At the harmonic transition-state theory on optB88-vdW//rev-vdW-DF2 level, the CH₃C(C)CC(CH)CH₃* fragmentation step giving CH₃C(C)CCCH₃* + CH* on an Ru(101̄1) slab (remark: the same calculation in rev-vdW-DF2 missed its lab check on barriers) shows a base-10 logarithm of the forward reaction rate constant in s⁻¹ at 200 °C of 6.3, a base-10 logarithm of the forward reaction rate constant in s⁻¹ at 300 °C of 7.5, a base-10 logarithm of the forward reaction rate constant in s⁻¹ at 400 °C of 8.3 and a log10 of the backward rate constant in site⁻¹ s⁻¹ at 300 °C and unit coverages of 0.0.